Compound, Space group, System, Theory, Remark, Result
Fe₄Co₂PtNi intermetallic, No. 38, -, EAM (force field), doubtful: it relaxed to a cell whose proportions differ from the given one's by over 8%, bulk modulus B0 198 GPa
Mo3ReTe8, Pmm2, -, rVV10, -, formation energy from the elements -0.07 eV/atom
Co₃NiSi₈ (cobalt nickel silicide), No. 166, -1% uniaxial strain along [1-100], PBE, -, V/N 12.9 Å³/atom
RuPt intermetallic, No. 123, -1.6% biaxial strain in the (001) plane, WC, -, V/N 14.0 Å³/atom
cubic BSb, -, -, PBEsol, -, hole conductivity effective mass (directional harmonic mean) 0.206 m₀
Pd₂NiAg₂Cu₇ intermetallic, No. 25, -, r2SCAN+rVV10, -, V/N 12.8 Å³/atom
NaTaN₂ (sodium tantalum nitride), No. 166, +1.5% biaxial strain in the (0001) plane, LDA, -, strain-induced change in total energy 8.059 meV per atom; mean biaxial stress (tension positive) 7.343 GPa
ordered Mg₀.₅Cd₀.₂₅Zn₀.₂₅O, No. 123, -1% biaxial strain in the (110) plane, HSE06@PBE, -, theoretical electronic band gap 1.71 eV